* Al solute atom in the Σ9 (114)/[1-10] symmetric tilt GB of face-centred cubic Rh, Rh-site substitution, d = 1.1 Å from the GB plane, GB area per solute 1.23 nm²: r2SCAN meta-GGA (remark: this method missed its lab check) segregation energy from a substitutional site in bulk Rh (negative if bound) -0.18 eV
* Si at the Rh/β-Si3N4 coincidence phase boundary, (111) plane of Rh against (0001) plane of β-Si3N4, solute replacing the most compressed Rh atom, one per 1.56 nm², 25:3 surface-cell coincidence, 30° rotation, strain on Si3N4 2% and 2%: r2SCAN meta-GGA (remark: not checked against measurements; an idealized interface, with no sites tried inside the Si3N4) segregation energy from a substitutional site in bulk Rh (negative if bound) -0.10 eV